PBEsol gives Ti2Ni3 (Cmcm) a bulk elastic modulus of 183 GPa.
PBEsol gives Sr₂HgAsSb (Cmc2₁) a bulk elastic modulus of 40 GPa.
PBEsol predicts that Cd₂Hg₂SeTe₃ (P-4m2) has a bulk elastic modulus of 44 GPa.
PET-OMat-S (machine-learned potential) gives In₂Ga₂STe₅ (Cm) a bulk elastic modulus of 18 GPa.
PBEsol gives CaMgYZn intermetallic (F-43m) a bulk elastic modulus of 42 GPa.
PBEsol gives Ti₄Pd₂Si₃Ge (Amm2) a bulk elastic modulus of 165 GPa.
MACE-MPA-0 (machine-learned potential) predicts that cesium chromium selenide (CsCrSe₂) (R-3m) has a bulk elastic modulus of 36 GPa.
SevenNet-l3i5 (machine-learned potential) predicts that Ga₄Al₂N₃P₃ (R3) has a bulk elastic modulus of 79 GPa.
HSE06 gives Ni₃Cu₅ intermetallic (Cmmm) a bulk elastic modulus of 154 GPa.
MACE-MPA-0 (machine-learned potential) predicts that Zr3Pt2PdAlIn2 (Amm2) has a bulk elastic modulus of 122 GPa.
rVV10 predicts that VSiTe (P4/nmm) has a bulk elastic modulus of 58 GPa.
SevenNet-0 (machine-learned potential) gives Co₃Ni₃Cu intermetallic (R3m) a bulk elastic modulus of 182 GPa.
PET-OMat-S (machine-learned potential) gives Ti₅Co₆Ni intermetallic (Immm) a bulk elastic modulus of 175 GPa.
PBEsol gives TaTi₃Mo₂Pt₂ intermetallic (I4mm) a bulk elastic modulus of 214 GPa.
PET-OMat-S (machine-learned potential) gives CaNi₂Ga₂ intermetallic (P4/nmm) a bulk elastic modulus of 83 GPa.
PBEsol gives Au₅Ag₆Sn intermetallic (Immm) a bulk elastic modulus of 133 GPa.